Simulation summary

An O atom (neighbours Ga at 1.84 Å (which has 4 O), Zn at 1.93 Å (4 O), Zn at 2.05 Å (4 O), Zn at 2.27 Å (6 O)) in amorphous InGaZnO4 (defect-free, quenched sample 7, 1 eV broadening, energy scale calibrated to ZnO's measured peak) was studied in r2SCAN with half a core hole (remark: such values missed their lab check; a learned potential made the glass), where its oxygen K-edge XAS onset (0.25 Mb cross-section threshold) equals 532.45 eV, its centroid energy of the O K-edge absorption spectrum between 528 and 548 eV equals 539.02 eV, its oxygen K-edge absorption peak energy (1st of 2 peaks) equals 535.2 eV and its energy of the 2nd of 2 peaks in the O K-edge XANES equals 541.1 eV.